polar orthorhombic (Pca21) Hf₀.₅Zr₀.₅O₂ with Gd on 12.5% of the cation sites and Ta on 12.5% of the cation sites, stress-free, one quasi-random Hf12Zr12Gd4Ta4O64 cell, uniform polarization reversal through the tetragonal structure
functional: r2SCAN+rVV10
remark: 4f levels left out
volume per cation at the transition state: 34.32 Å^3
computed band gap E_g (at the transition state): 4.30 eV

atomic hydrogen incorporated interstitially just below the Sc-terminated (010) facet of ScSi, axes c < a < b, 1.7 H atoms/nm², most stable site 2.15 to 4.3 Å deep
functional: rev-vdW-DF2
max. host atom displacement: 0.07 Å
energy penalty for host lattice deformation: 0.09 eV

an adatom of Pt on free-standing monolayer arsenene (buckled honeycomb)
functional: HSE06 hybrid DFT
remark: the same atoms are lower as another defect; such sites, shapes and spins missed their lab check
M_tot (spin only, q = +1): 1 μ_B
d_min(Pt–As) in charge state +1: 2.38 Å
vertical height of Pt above the outermost atomic layer of the monolayer, charge state +1: 1.41 Å
net Bader charge of Pt in the +1 charge state: -0.21 e
M_tot (spin only, q = 0): 0.0 μ_B
d_min(Pt–As) in charge state 0: 2.32 Å

wurtzite CoO(0001) with 5.7 bridging OH per nm² (a model of native cobalt oxide), reaction [C5H7O2]* + Ru(tmm)(CO)3 → [C5H7O2]Ru(tmm)(CO)2* + CO (Ru(tmm)(CO)3 = tricarbonyl(trimethylenemethane)ruthenium) at a full inhibitor layer of acetylacetone (enol) (bound by Hacac + OH* → C5H7O2* + H2O; 2.8 per nm²), less one molecule per cell,, 1.40 nm² cell, gas at 10 Pa
functional: transition-state theory on r2SCAN+rVV10
remark: not checked against measurements; a higher saddle may lie on the way; other bonds change too; with estimated vibrations
log10 of the site-normalised net rate (s⁻¹) at 150 °C, parallel reactions not considered: -26.2
log10 of the site-normalised net rate (s⁻¹) at 250 °C, parallel reactions not considered: -21.4
log10 of the site-normalised net rate (s⁻¹) at 350 °C, parallel reactions not considered: -18.1

trivalent carbon defect bonded to three silicon atoms near the interface of SiO₂ on the polar faces of 4H-SiC, 0.8 Å into the 4H-SiC from interface 2, the C face, (000-1), of 4H-SiC against SiO2, total charge 0, reaction: C• + HF → C-F + H
functional: LC-ωPBE + transition-state theory with a kT/h prefactor
remark: one path at one site in one model; not checked against measurements
decadic logarithm of the forward rate constant in 1/s, corrected for zero-point energy, at 125 °C: -29.5
decadic logarithm of the forward rate constant in 1/s, corrected for zero-point energy, at 400 °C: -11.9
log10 of the ZPE-corrected reverse rate constant in s⁻¹ at 125 °C: -1.1
log10 of the ZPE-corrected reverse rate constant in s⁻¹ at 400 °C: 4.8

gas-phase dissociative ionization e⁻ + Ti(SiMe3)Cl3 → Ti(SiMe3)Cl2⁺ (rearranged) + Cl + 2 e⁻
functional: B2GP-PLYP-D3(BJ)//ωB97X-D3(BJ)
remark: not checked against measurements; a ground state's spin is unsure
thermodynamic threshold (T = 0 K): 11.35 eV

GaInZnO₄ in R3m, W_In, ordered model, charge +3
functional: DFT (PBEsol)
remark: its small supercell probably lowers the symmetry
d(W–O) to the closest O atom: 1.90 Å
bond-stretching force constant k between W and its nearest O neighbor: 13.1 eV/Å²
d(W–O) for the 2nd–3rd nearest O atoms: 1.92 Å
bond-stretching force constant between tungsten and each of its 2nd to 3rd closest oxygen atoms: 11.6 eV/Å²
distance from W to each of its 4th through 5th closest O neighbors: 1.98 Å
bond-stretching force constant k between W and its 4th through 5th closest O atoms: 5.9 eV/Å²

hydroxylated monoclinic ZrO2(-111), with 4.5 bridging OH per nm², surface Zr atom (bonded to 6 O, and to Cl of the adsorbate; 1.5 Å below the adsorbate-free surface's top heavy atom; one of 2 alike) beside the adsorbed product of the step O-H* + HfCl4 → O-HfCl3* + HCl, coverage 0.75 per nm²
functional: HSE06 ΔSCF on r2SCAN+rVV10 geometries
remark: its lab check passed, but had no case like this; its calibration, in a metal, may not carry over; the product may have lower forms; less sure for a transition metal in a compound
Zr 3d5/2 core-level binding energy (CLBE, from the surface's pre-adsorption vacuum level, aligned to one measured peak): 185.98 eV